Calculated properties

* MgSc2Zr [P4mm, No. 99]: WC ΔHf 0.0 eV/atom
* Br6GeK2Pb [R3, No. 146]: DD-RSH-CAM computed smallest direct gap 3.750 eV
* Br3ClCsInRb2 [Pm, No. 6], +0.8% biaxial strain in the (001) plane: DFT-r2SCAN mean atomic volume 41 Å³/atom
* ordered Cd0.5Zn0.5GeSb2 [I-4, No. 82]: DFT-HSE06 computed bandgap 0.2 eV
* K2S [Pnma, No. 62]: r²SCAN+D4 computed bandgap 2.9 eV
* AgMg3Ru2 [P4/mmm, No. 123]: DFT-PBEsol net spin moment 0.2 μ_B/atom
* CdCuGaS3 [Cm, No. 8]: DFT-r2SCAN CBM effective mass 0.14 m_e
* CsRbMg3SiAs4 [P2]: DFT-PBEsol mean atomic volume 27 Å³/atom
* tetragonal O4SrW: DFT-HSE06 computed bandgap 6.0 eV
* HfO6SbSc [P312, No. 149]: TASK (remark: doubtful) mh* (harmonic average over directions) 1.618 m_e
* ordered MgS0.2Te0.8 [Imm2, No. 44]: PET-OMAD-S (machine-learned potential) ΔHf -0.9 eV/atom
* Pd6SbSc [P4/mmm, No. 123]: DFT-PBEsol wavenumber of the lowest-lying optical phonon at the Brillouin zone centre (negative if imaginary) 54.98 1/cm, phonon-induced electrical resistivity parallel to the basal plane at room temperature 24.85 uOhm cm, 300 K lattice-scattering resistivity along c 29.49 uOhm cm, e-ph coupling constant 0.236, mean free path of electrons at room temperature 10.87 nm
* rock-salt NZr: DFT-PBEsol unit-cell edge length a 4.554 Å, mass per unit volume 7.400 g/cm³, average nearest-neighbor distance ⟨dNN⟩ 2.277 Å, mean bond length at the N site for 6-fold coordination 2.277 Å [measured: a = 4.567 Å (NaCl type), density = 7.3 g/cm³ (cubic, 293 K)]
* B7NP6 [I-4m2, No. 119], -1.2% uniaxial strain along [001]: DFT-PBEsol strain energy 1.647 meV per atom, uniaxial stress (+ tensile, − compressive) -3.977 GPa
* CaCuGaPd [R3m, No. 160]: DFT-PBEsol mean atomic volume 19 Å³/atom
* ordered ZnS0.4Se0.2Te0.4 [R3m, No. 160]: PBE0 computed smallest direct gap 1.989 eV
* Al2GaO6Pd3 [C2/m, No. 12]: PBEsol+DMFT computed bandgap 0.0 eV
* CoGe2IrLu [I-4m2, No. 119], +1.5% biaxial strain in the (001) plane, other dimensions held: PET-OMat-S (machine-learned potential) (remark: without LO-TO splitting) top zone-centre optical mode 280 1/cm
* InKS2 [P3m1, No. 156]: AM05 mh* (harmonic average over directions) 0.908 m_e
* Al5TiY4 [P4/mmm, No. 123]: DFT-PBEsol (remark: without LO-TO splitting) top zone-centre optical mode 300 1/cm
* TaAlRu3 [Cmcm]: DFT-PBEsol wavenumber of the lowest-lying optical phonon at the Brillouin zone centre (negative if imaginary) 76.65 1/cm
* Hf6N2O [P-31m]: HISS C33 380.0 GPa, C44 118.8 GPa, VRH Poisson's ratio 0.241, longitudinal sound speed in the polycrystalline material 5.170 km s⁻¹, transverse sound velocity vt of the polycrystalline aggregate 3.018 km s⁻¹, elastic-constant Debye temperature TD 401.7 K
* Cl2OS [P2_1/m, No. 11]: PBEsol+D3(BJ) mh* (harmonic average over directions) 3.310 m_e
* Cu3Ru [Pm-3m, No. 221]: SCAN+rVV10 (remark: doubtful) density of states N(E) averaged over approximately EF ± 0.2 eV 0.814 states/eV per atom, average Fermi velocity 2.934 10⁵ m/s
* AgAl2Br8Cu [C2, No. 5]: DFT-HSE06 computed bandgap 4.0 eV
* FrSe2Y [R-3m, No. 166]: DFT-PBEsol mean atomic volume 32 Å³/atom
* CaNi3 [R-3m, No. 166]: DFT-PBEsol mean atomic volume 16 Å³/atom
* CGa2Ni2Y [P4/mmm, No. 123]: vdW-DF-cx mean atomic volume 14 Å³/atom
* InGaAs2 [R3m]: GFN1-xTB (tight binding) mean atomic volume 25 Å³/atom
* Nb2PdZr2 [I4/mmm, No. 139]: DFT-PBEsol density of states N(E) averaged over approximately EF ± 0.2 eV 0.909 states/eV per atom, Hill-averaged shear modulus GH 46.38 GPa, polycrystalline Young's modulus (Hill) 126.2 GPa, C11 221.1 GPa, C12 122.6 GPa, C13 113.2 GPa
* AgAlBrCl3 [P1, No. 1], on the lattice of AgGaCl3Br: GW (G0W0@HSE06) computed bandgap 6.5 eV
* Hg2Mg4SeTe5 [P3m1, No. 156], +1.6% uniaxial strain along [11-20], other dimensions held: r²SCANh computed smallest direct gap 0.717 eV